Calculated properties

Within VASP (r2SCAN), a crystal of GaAs strained to +0.44% and doped with 1×10¹³ germanium atoms per cubic centimeter (remark: the next with an even envelope) is found to have a splitting to the next level of 17.9 meV.
Within effective-mass theory with HSE06 parameters and dopant level, Mg-doped GaP (5×10¹⁶ cm⁻³) under +0.4% strain (remark: the next with an even envelope) is found to have a splitting to the next level of 23.0 meV.
InP containing 1.2×10¹⁵ cadmium atoms per cm³ and subjected to +0.4% strain was studied in VASP (r2SCAN) (remark: the next with an even envelope), where its splitting to the next level equals 18.6 meV.
Within VASP (PBEsol), +0.4%-strained Si with Al concentration 2×10¹³ cm⁻³ (remark: the next with an even envelope) is found to have a splitting to the next level of 27.0 meV.
Within VASP (PBEsol), +0.315%-strained Si with B concentration 2×10¹³ cm⁻³ (remark: the next with an even envelope) is found to have a splitting to the next level of 21.2 meV.
Within VASP (PBEsol), Si doped with 9×10¹⁴ cm⁻³ As under +0.36% strain (remark: the next with an even envelope) is found to have a splitting to the next level of 4.10 meV.
Within VASP (PBEsol), a crystal of GaP strained to +0.6% and doped with 1×10¹³ beryllium atoms per cubic centimeter (remark: the next with an even envelope) is found to have a splitting to the next level of 31.3 meV.
a crystal of GaAs strained to −0.4% and doped with 1×10¹³ silicon atoms per cubic centimeter was studied in VASP (r2SCAN) (remark: the next with an even envelope), where its splitting to the next level equals 14.7 meV.